* amorphous InGaZnO_x (In/Ga/Zn molar ratio 2/1/3), In atom (neighbours O at 2.09, 2.13, 2.22, 2.26 and 2.33 Å; H at 1.92 Å; nearest metal Zn at 2.92 Å; 1.92 Å from the defect) at interstitial H (charge -1; as H on metal; nearest metals In at 1.9 Å, In at 2.0 Å, In at 3.0 Å, Zn at 3.5 Å and Zn at 3.6 Å): LAK on r2SCAN geometries (remark: such values missed their lab check, which had only other elements; a learned potential made the glass; usually not the lowest form at this charge; includes a lasting rearrangement of the glass) ¹¹⁵In quadrupolar coupling constant C_Q 118 MHz, EFG tensor asymmetry 0.85
* single Rh impurity atom in glassy SiOₓ with x = 1.5, charge -1, Fermi level at the gap centre, ⟨lowest-energy site⟩ averaged over the simulation cells: r2SCAN+rVV10 on r2SCAN geometries (remark: not checked against measurements; the glass is a bond-switching model) incorporation energy with respect to bulk Rh 1.42 eV, formation energy with μ_Rh set to the energy of an isolated Rh atom -4.37 eV
* amorphous InGaZnO_x (In/Ga/Zn molar ratio 4/1/1), O atom (bonded to 3 In and 1 Ga at 1.87 to 2.33 Å), non-defective cell, melt-quench realization 6: HSE06 on r2SCAN geometries (remark: such values missed their lab check; a learned potential made the glass) ¹⁷O quadrupole coupling constant (C_Q) 2.74 MHz
* GaN, Fe–As defect pair (Fe_{Ga}–As_{N}), most stable configuration of each charge state: DD-r2SCAN (remark: not checked against measurements) lowest eigenvalue of the elastic dipole tensor in charge state 0 (positive for lattice expansion) 20.6 eV, second-largest principal component of the elastic dipole tensor for charge state 0 (positive if the defect expands the lattice) 23.5 eV, P1 in the 0 charge state (elastic dipole principal values ordered P1 ≥ P2 ≥ P3, positive for dilatation of the crystal) 23.5 eV
* Sn_Ni in a-Ni55W45, mean across local environments, one per site: PBEsol on r2SCAN geometries (remark: not checked against measurements; a learned potential made the glass) substitution energy relative to bulk Sn and bulk Ni 0.91 eV
* HfZrO4 (Pc, #7), C–C defect pair (C_{O}–C_{O}), polar orthorhombic phase, Hf and Zr in alternate (001) planes, charge +1, spin 1/2, on the O site with 2 Hf and 2 Zr at a mean 2.19 Å and the O site with 2 Hf and 2 Zr at a mean 2.19 Å, about C1 symmetry, nucleus: O with 2 Hf at 2.05 to 2.12 Å and 1 Zr at 2.06 Å, 2.71 Å from the atom with the most spin: PBEsol on HSE06 geometries (remark: this charge is never the stable one) isotropic hyperfine interaction with the oxygen-17 nucleus -6.99 MHz, anisotropic ¹⁷O hyperfine coupling constant b (A∥ = a + 2b) -4.14 MHz, ¹⁷O nuclear quadrupole coupling e²Qq/h 1.13 MHz, Voronoi atomic spin population ρ 0.031 electrons
* adsorbate-free amorphous InGaZnO4, etch step *GaCl + *O + HCl(g) → *GaCl-Cl + *O-H (HCl splitting its H-Cl bond; once the site has reacted with 1 HCl), one Ga whose initial neighbour distances are O 1.82, O 1.85, O 1.87, Cl 2.14 Å, in a 1.16 nm² cell: r2SCAN+rVV10 (remark: not checked against measurements; one patch of a glass that a learned potential made) E_ads of the reactant (negative if bound) -0.80 eV
* α-quartz SiO2, Zr–S defect pair (Zr_{Si}–S_{O}), spin state with total moment 0 μB for defect charge 0 and 1 μB for defect charge -1: HSE06 (remark: such energies were too low in their lab check) vertical photoionization energy for electron emission from charge state -1 2.02 eV, Eem for hole capture at q = -1 (vertical, if radiative) 5.80 eV